When a neutral gallium vacancy defect in a sheet of InGaSe₂ (periodic cell with 48 atoms) is calculated with DFT (LDA), the work function φ is 5.63 eV.
When the (010) surface of Si2GeSn [Cm] (10.3 Å film) is calculated with revPBE, the work function φ is 4.16 eV.
When a (110)-oriented film of copper (Cu) (about 9 Å thick, with gold in place of the outermost copper) is calculated with DFT (LDA), the work function φ is 5.19 eV.
We ran DFT (r2SCAN) on a (001)-oriented film of indium (In) (roughly 11 angstroms thick) and found that its work function φ is 4.13 eV.
We ran DFT (PBEsol) on the (010) surface of FeB4 [Pnnm] (5.3 Å film) and found that its work function φ is 5.90 eV.
When the (112̄0) surface plane of VNbN₂ [P3m1, trigonal] (d_slab = 9.3 Å) is calculated with DFT (PBEsol), the work function φ is 3.91 eV.
When an isolated sheet of NbSnS₂Se₂ [Cm, monoclinic] (1 ML) is calculated with PW91 (remark: doubtful), the work function φ is 5.39 eV.
When the (001) surface of B20 RuGe [P213] (4.9 Å film) is calculated with DFT (PBE), the work function φ is 4.67 eV.
We ran DFT (PBEsol) on the (100) surface plane of NiCuAl [Imm2, orthorhombic] (d_slab = 9.7 Å) and found that its work function φ is 4.50 eV.
When substitutional fluorine on the oxygen site in a sheet of tin monoxide (SnO) (sublattice concentration 1/18) is calculated with DFT (PBEsol), the work function φ is 2.82 eV.
When a (100)-oriented film of K₅Ba₂Sb₃ (around 9 Å in thickness, indices relative to the ordered structure's axes, outermost K exchanged for Rb) is calculated with DFT (LDA), the work function φ is 1.78 eV.
We ran DFT (PBEsol) on the (001) surface plane of iron diantimonide (FeSb₂) [Pnnm, orthorhombic] (d_slab = 8.3 Å) and found that its work function φ is 4.36 eV.
We ran DFT (PBE) on an isolated sheet of 1T-platinum diselenide (3L) and found that its work function φ is 4.58 eV.
We ran DFT (PBE) on the (100) surface plane of TiNiGe [Pnma, orthorhombic] (d_slab = 9.3 Å) and found that its work function φ is 2.68 eV.
We ran DFT (r2SCAN) on a (001)-oriented film of protactinium dicarbide (PaC₂) (about 9 Å thick, with germanium in place of the outermost carbon) and found that its work function φ is 4.96 eV.
When the (010) surface plane of FeB-type hafnium monosilicide (d_slab = 3.8 Å) is calculated with DFT (PBEsol), the work function φ is 4.12 eV.